Simulation summary

Ruddlesden-Popper Sr3Fe2O6 (space group I4/mmm), +3% shear strain between [001] and [110] by WC (remark: not the ground state) -> magnetic moment 0.8 Bohr magnetons per atom
B2 CoSi, -2.25% biaxial (001) strain at constant perpendicular cell length by LDA -> magnetic moment 0.1 Bohr magnetons per atom
Ti2Ge2O7 (space group #12) by PBEsol+SOC -> magnetic moment 0.0 Bohr magnetons per atom
gamma′-Ni4N, (001) in-plane biaxial strain of +2.4% by SCAN (remark: doubtful: the cells may be in different spin or electronic states, so their differences needn't come from the stated change) -> magnetic moment 0.3 Bohr magnetons per atom
AuO2F6 (space group #2), under 4 GPa pressure by r²SCAN+D3(BJ)-ATM -> magnetic moment 0.1 Bohr magnetons per atom
Pd-Ni-Al compound PdNi2Al (space group #123), ε_[001] = -1.5%, uniaxial by rSCAN -> magnetic moment 0.2 Bohr magnetons per atom
Fe3S4 (iron sulfide) (space group #227), under 5 GPa pressure by LDA -> magnetic moment 0.0 Bohr magnetons per atom
Mn-Li compound MnLi5 (space group #65) by AM05 (remark: not the ground state) -> magnetic moment 0.7 Bohr magnetons per atom
Zr-V-Ru compound ZrV3Ru4 (space group #123) by AM05 -> magnetic moment 0.2 Bohr magnetons per atom
Mn-Ni compound Mn3Ni2 (space group #123) by optB88-vdW+SOC (remark: doubtful) -> magnetic moment 1.8 Bohr magnetons per atom
FeSi2 (space group I4/mcm) by HSE06 (remark: not the ground state) -> magnetic moment 0.5 Bohr magnetons per atom
Mn-Cu compound Mn3Cu (space group #221) by rMS-RPBEl (remark: doubtful: the run may have ended in a false, metastable or unconverged electronic or spin state) -> magnetic moment 0.5 Bohr magnetons per atom
V-Cr compound V3Cr (space group #123), lattice fixed to that of Ta3Cr by GGA-PBEsol -> magnetic moment 0.0 Bohr magnetons per atom
Hf-Fe-Pd compound HfFe4Pd (space group #216) by HSE06 -> magnetic moment 1.7 Bohr magnetons per atom
Gd3Na2InS6 (gadolinium sodium indium sulfide) (space group #12) by HSE06 -> magnetic moment 1.8 Bohr magnetons per atom
CuNiO2 (copper nickel oxide) (space group #12), (001) in-plane biaxial strain of +0.5% by LDA -> magnetic moment 0.2 Bohr magnetons per atom